According to MACE-MPA-0 (machine-learned potential), Sr2AgPdNi2Au6 (C2, #5) has a speed of sound (shear waves, polycrystal) of 1.714 km s⁻¹ and a Debye temperature Θ_D from the average sound velocity of 209.8 K.
According to BEEF-vdW, the (010) intermetallic LaYIrGa surface (Amm2, #38) (film 10.4 angstroms in thickness) has an electronic DOS in a window of about ±0.2 eV centered on the Fermi energy of 0.891 states/eV per atom.
According to r2SCAN+D3(BJ)-ATM, a Ge(Sn) center in hafnium tin antimonide Hf5SnSb2 (C2/c, #15) (1 of 4 replaced) has an electronic DOS in a window of about ±0.4 eV centered on the Fermi energy of 0.624 states/eV per atom.
At the SOGGA level, BaY4In5 (P4/mmm) (remark: doubtful: it includes the strain energy of another functional's geometry) shows a formation energy of -0.52 eV atom⁻¹.